Simulation summary

HSE06 (VASP, on relaxed structures) gives the Si²⁺–O–Si⁴⁺ migration pathway of B across bridge #21 (148° angle at O) at the model A Si(001)–SiO2 interface for charge state q = +1 a reaction energy of the hop of 0.532 eV and an activation energy for migration of 1.84 eV.
PET-MAD (a learned potential) gives O/V(110) after exposure to 300 L of O2 at 700 K a differential O adsorption energy at the final coverage of -3.83 eV and an average O adsorption energy of -5.50 eV.
PET-MAD (a learned potential) gives oxygen adsorbed on Ru(0001) strained by -1.3% an adsorption energy of oxygen at a coverage of 1/4 ML of -3.53 eV, an E_ads(O) from 1/4 to 1/2 ML of -3.35 eV, a differential O chemisorption energy (1/2 → 1 ML) of -2.29 eV and a surface-normal vibrational wavenumber of O at 1/4 ML of 519 cm-1.
PET-MAD (a learned potential) predicts that atomic oxygen on the Os monolayer supported on Au(111) has an adsorption energy of oxygen at a coverage of 1/4 ML of -5.43 eV, an E_ads(O) from 1/4 to 1/2 ML of -4.00 eV, a differential O chemisorption energy (1/2 → 1 ML) of -3.04 eV and a surface-normal vibrational wavenumber of O at 1/4 ML of 349 cm-1.
PET-MAD (a learned potential) predicts that C hopping along Si³⁺-O-Si³⁺ at a Si(110)/SiO2 interface, model H (across 38: Si-O-Si 162°) has a reaction energy of the hop of 1.35 eV and an activation energy for migration of 1.35 eV.
HSE06 (CP2K, on relaxed structures) gives H hop via O–Si⁴⁺–O in a-SiO2 (model A, site 40, θ(Si–O–Si) = 128°, 128°, q = +1) a formation energy referenced to the atom in crystalline Si and the host in the same charge state of -5.16 eV and a reaction energy of the hop of 0.530 eV.
PET-MAD (a learned potential) predicts that Ga migration along O-Sc-O (Sc substituting for Si⁴⁺) at the Si(110)/SiO2 interface under +4.0% strain (model C, around site 1, Si-O-Si angles 123° and 144°) has a reaction energy of the hop of 0.382 eV and an activation energy for migration of 0.475 eV.
r2SCAN (our DFT code, four layers) predicts that oxygen adsorbed on Hf(0001) strained by +3% has an adsorption energy of oxygen at a coverage of 1/4 ML of -6.48 eV, an E_ads(O) from 1/4 to 1/2 ML of -6.32 eV, a differential O chemisorption energy (1/2 → 1 ML) of -5.55 eV and an adsorption-induced work-function shift ΔΦ at θ = 1/4 ML of -0.35 eV.